Formula	Symmetry	System	Functional	Remark	Result
FrLuSe2	#166	-	r2SCAN+D3(BJ)-ATM	-	εs 12.0
sodium lanthanum disulfide (NaLaS2)	#166	-	PBEsol+D3(BJ)	-	average volume per atom 23.6 Å³/atom
half-Heusler VNiSb	-	at 2.5 GPa	DFT (r2SCAN)	-	average volume per atom 16.5 Å³/atom
Zr2N2Se	P63/mmc	at 8 GPa	HISS	without LO-TO splitting	ω_max(Γ) 713 cm⁻¹
In5Al2As4P3	#160	+2.25% shear strain between [1-100] and [0001]	DFT (r2SCAN)	without LO-TO splitting	ω_max(Γ) 435 cm⁻¹
KZnP	#194	-	DFT-PBEsol	doubtful: two programs disagree under PBEsol	average lattice thermal conductivity at room temperature 6.127 W/m·K; lattice thermal conductivity perpendicular to the c axis at room temperature 8.027 W/m·K; isotropic average of the lattice thermal conductivity tensor at room temperature in the absence of isotopic disorder 6.409 W/m·K
In3Al2GaSb6	#157	+1.5% biaxial strain in the (0001) plane	DFT (r2SCAN)	without LO-TO splitting	ω_max(Γ) 298 cm⁻¹
Al4P2AsSb	#38	-	DFT (r2SCAN)	-	unit-cell parameter a 4.027 Å; unit-cell parameter b 8.061 Å; cell parameter along the c axis 11.41 Å; mass per unit volume 3.287 g/cm^3; mean distance to the closest neighbouring atom 2.430 Å; distance from phosphorus to the closest atom in its first coordination shell 2.378 Å